We ran HSE06 on Pd on Al's site in AlSb (F-43m) and found that its PL FWHM (300 K, hole capture, initial charge -2) is 0.20 eV.

We ran r²SCAN ΔSCF on r²SCAN+rVV10 geometries on a surface O atom (bonded to 4 La; 0.8 Å below the adsorbate-free surface's top heavy atom) beside intact adsorbed acetic acid on clean (0001) surface of hexagonal La2O3 (at a coverage of 0.83/nm²) (remark: its lab check passed, but had no case like this; the substrate's O line converged slowly; at best metastable, as a reacted form is lower) and found that its initial-state contribution to the O 1s core-level shift relative to the substrate peak is -0.25 eV.

We ran harmonic transition-state theory on rev-vdW-DF2 on ring opening of adsorbed cyclo[C(O)CCCHCHCH] to CCCHCHCHCO* on Ir(100) (remark: this method missed its lab check on barriers) and found that its log10 of the forward rate coefficient in s⁻¹ at 200 °C is 5.6, its log10 of the forward rate coefficient in s⁻¹ at 300 °C is 6.9, its log10 of the forward rate coefficient in s⁻¹ at 400 °C is 7.9 and its 300 °C reverse rate constant, log10(k/s⁻¹) is 0.6.

When Mg-for-Hf substitution at the (100)-plane 180° ferroelectric domain wall in o-phase (Pca2_1) HfO2 (tetragonal order parameter of equal sign on both sides, polar layers in registry, charge q = -2, defect at (0, 0, 0) referred to the nonpolar parent cell, 51 Å² of wall per defect, wall moves by O shifting within its tetrahedral cation cage) is calculated with r²SCAN on r²SCAN+rVV10 geometries (remark: not checked against measurements; depends on the cell's width), the energy barrier for moving the defect-free domain wall over the same wall area is 0.321 eV.